Computed values

SiH$_3$Cl adsorbed on the (0001) face of β-Si$_3$N$_4$ carrying 6.0 × 10¹⁴ cm⁻² NH$_2$ and 6.0 × 10¹⁴ cm⁻² NH, intact molecule, surface coverage 0.67 nm^-2 by r²SCAN+rVV10 -> shortest nonbonded distance from adsorbate Si to surface N 2.79 Å, largest change in Si-Cl bond length on adsorption 0.048 Å, largest change in Si-H bond length on adsorption -0.019 Å
monolayer MoS2, after adsorbing 11.5 O per nm², 1.40 nm² cell by r²SCAN+rVV10 (remark: a rebuilt layer, which a real surface needn't reach) -> mean Bader charge before the modification (lifted surface S bonded to 2 O of the added atoms) -0.66 e, mean Bader charge after the modification (lifted surface S bonded to 2 O of the added atoms) 2.16 e